{"compound": "Hf3Ni2Si3", "space_group": "No. 63", "method": "DFT (r2SCAN)", "bulk modulus [GPa]": 180}
{"compound": "Mg6Bi2PN", "space_group": "Fm-3m", "method": "DFT (r2SCAN)", "bulk modulus [GPa]": 65}
{"compound": "SrAu6In4", "space_group": "P-6", "method": "DFT (r2SCAN)", "bulk modulus [GPa]": 74}
{"compound": "SrMg2Au4", "space_group": "I4/mmm", "method": "DFT (r2SCAN)", "bulk modulus [GPa]": 79}
{"compound": "Li4MoO5", "space_group": "P-1", "method": "DFT (r2SCAN)", "bulk modulus [GPa]": 87}
{"compound": "Fe2Ge3O8", "space_group": "No. 12", "method": "r²SCAN+U", "bulk modulus [GPa]": 165}
{"compound": "VN", "space_group": "No. 109", "method": "DFT (r2SCAN)", "bulk modulus [GPa]": 357, "observed": "VN (B1, Fm-3m): bulk modulus = 268 GPa (film on MgO substrate, may not reflect bulk value)"}
{"compound": "Ti3MoB4", "space_group": "Pm", "method": "DFT (r2SCAN)", "bulk modulus [GPa]": 243}